First-principles data

gaseous MgCl(NH2), name: amidochloromagnesium / ωB97M-V//ωB97X-D3(BJ) / change in the cation's energy on relaxing from the neutral's geometry -0.28 eV / change in the anion's energy on relaxing from the neutral's geometry -0.38 eV
gaseous LuF3, name: lutetium trifluoride / ωB97M-V//ωB97X-D3(BJ) / change in the cation's energy on relaxing from the neutral's geometry -1.08 eV / change in the anion's energy on relaxing from the neutral's geometry -0.25 eV
gaseous TaCl3(OiPr), name: trichloro(isopropoxo)tantalum / ωB97M-V//ωB97X-D3(BJ) / change in the cation's energy on relaxing from the neutral's geometry -0.86 eV
gaseous InMe2(CF3), name: dimethyl(trifluoromethyl)indium / ωB97M-V//ωB97X-D3(BJ) / change in the cation's energy on relaxing from the neutral's geometry -1.38 eV / change in the anion's energy on relaxing from the neutral's geometry -0.79 eV
gaseous Ru(acac)2, name: bis(acetylacetonato)ruthenium / ωB97M-V//ωB97X-D3(BJ) / change in the cation's energy on relaxing from the neutral's geometry -0.31 eV / change in the anion's energy on relaxing from the neutral's geometry -0.02 eV
gaseous IrH2F, name: fluorodihydridoiridium / ωB97M-V//ωB97X-D3(BJ) / change in the cation's energy on relaxing from the neutral's geometry -0.25 eV / change in the anion's energy on relaxing from the neutral's geometry -1.14 eV
gaseous Ag(N2), name: (dinitrogen)silver / ωB97M-V//ωB97X-D3(BJ) / change in the cation's energy on relaxing from the neutral's geometry -0.48 eV / change in the anion's energy on relaxing from the neutral's geometry -0.06 eV
gaseous Si(NMe2)2(OEt), name: bis(dimethylamido)(ethoxo)silicon / ωB97M-V//ωB97X-D3(BJ) / change in the cation's energy on relaxing from the neutral's geometry -1.63 eV / change in the anion's energy on relaxing from the neutral's geometry -0.80 eV
gaseous TaBr4, name: tantalum tetrabromide / ωB97M-V//ωB97X-D3(BJ) / change in the cation's energy on relaxing from the neutral's geometry -0.32 eV / change in the anion's energy on relaxing from the neutral's geometry -0.28 eV
gaseous IrCp(thf), name: (cyclopentadienyl)(tetrahydrofuran)iridium / ωB97M-V//ωB97X-D3(BJ) (remark: a ground state's spin is unsure) / change in the cation's energy on relaxing from the neutral's geometry -0.31 eV
gaseous GeCl2I, name: dichloroiodogermyl radical / ωB97M-V//ωB97X-D3(BJ) / change in the cation's energy on relaxing from the neutral's geometry -1.01 eV / change in the anion's energy on relaxing from the neutral's geometry -0.88 eV
gaseous Zr(NH2), name: amidozirconium / ωB97M-V//ωB97X-D3(BJ) (remark: a ground state's spin is unsure) / change in the cation's energy on relaxing from the neutral's geometry -0.02 eV